[r²SCAN] lithium silver lead fluoride Li2AgPbF8 [Cmmm, #65]: effective mass of electrons along the crystallographic a axis = 27 m0